First-principles data

When the TiSi(210) slab with one Mo atom substituted at the Ti site 0.4 Å below its Si/Ti-terminated surface (lattice parameters b < c < a) is calculated with rev-vdW-DF2, the Δz of Mo from the topmost clean-surface atoms (positive outward) is -0.61 Å, the Mo displacement from the ideal lattice site is 0.19 Å, the Mo–Si NN distance is 2.41 Å, the Mo–Ti NN distance is 2.76 Å, the Bader net atomic charge Q(Mo) is 0.05 e and the largest atomic displacement in the host lattice is 0.09 Å.